First-principles data

Compound; System; Theory; Remark; Migration energy of the substitutional chlorine–rhodium vacancy complex along [-101] [eV]; Migration energy of the substitutional chlorine–rhodium vacancy complex along [1-21] [eV]
Cl diffusion along the coincidence interface of Rh(111) with Si-terminated 3C-SiC(111); domain-matched at 4:3 surface unit cells, 30° twist, SiC carrying strains of 0.7% and 0.7%; RPBE; "the same calculation in r2SCAN missed its lab check; an idealized interface"; 2.35; 2.35